First-principles data

Pt segregant at the Σ3 (111)[1-10] STGB in bcc Mo, solute coverage of one atom per 0.69 nm² | r2SCAN (remark: not checked against measurements) | solute segregation energy at the fracture surface, lowest-energy site of both surfaces, relative to a substitutional site in bulk Mo (negative means attraction to the surface): -1.36 eV